{"compound": "(11-20) trigonal CdZn3Se2Te2 surface", "space_group": "#156", "system": "d_slab = 8.4 Å", "method": "r2SCAN+D3(BJ)-ATM", "surface energy [J m⁻²]": 0.29}
{"compound": "CsH4AlO2F4", "space_group": "C2/c", "system": "neutral H vacancy (site 2 of 2), 24-atom cell", "method": "r2SCAN+D3(BJ)-ATM", "remark": "doubtful: differences from other cells or methods may come from unequal k-meshes, smearings or other settings", "highest spin magnetic moment among all atomic sites [Bohr magnetons]": 0.417}
{"compound": "monoclinic Ta-Ag-Cu-Al compound Ta2AgCuAl2", "space_group": "#6", "system": "point defect Nb_Ta (next to 2 Ag, 7 Al, 3 Cu and 4 Ta), 1 of 12 replaced", "method": "r²SCAN", "lattice parameter a [Å]": 5.046, "cell parameter along the b axis [Å]": 8.211, "c-axis lattice parameter [Å]": 5.104, "average distance from the impurity site to the 16 nearest atoms [Å]": 3.003, "change in average atomic volume [%]": 0.109}
{"compound": "tetragonal zirconium tantalum silicide Zr2TaSi2", "space_group": "#127", "system": "point defect Bi_Si, doped with 25% bismuth", "method": "GGA-PBEsol", "remark": "doubtful: the average over energy may be far from the value at the Fermi level itself, and can even change the other way", "density of states N(E) averaged over approximately EF ± 0.4 eV [states/eV per atom]": 0.447}
{"compound": "rhombohedral Ag-Al compound Ag5Al3", "space_group": "#160", "method": "r²SCAN", "lattice parameter a [Å]": 2.923, "c-axis lattice parameter [Å]": 54.10}
{"compound": "(110) orthorhombic Ag-Cu compound Ag4Cu surface", "space_group": "#47", "system": "d_slab = 6.8 Å", "method": "HSE", "calculated band gap Eg [eV]": 0.00}
{"compound": "WRu3CoSi5", "space_group": "P4mm", "method": "PET-OMat-S (machine-learned potential)", "lowest zone-center optical phonon frequency (negative if imaginary) [cm⁻¹]": 58.79}
{"compound": "antiperovskite Ni3ZnC", "system": "point defect Al_Zn, 1 of 8 replaced", "method": "r²SCAN", "density of states N(E) averaged over approximately EF ± 0.4 eV [states/eV per atom]": 0.644}